Simulation summary

1. amorphous InGaZnO4 cooled from the melt at 270 K/ps, In atom (bonded to 6 O; 3.61 Å from the defect) at an O vacancy (charge 0; the missing O was bonded to 2 In, 1 Ga and 1 Zn; nearest metals Ga at 1.6 Å, In at 1.9 Å, Zn at 2.0 Å, In at 2.3 Å and In at 3.6 Å): r2SCAN (remark: such values missed their lab check, which had only other elements; a learned potential made the glass) quadrupole coupling C_Q of ¹¹⁵In 109 MHz, field-gradient asymmetry η 0.79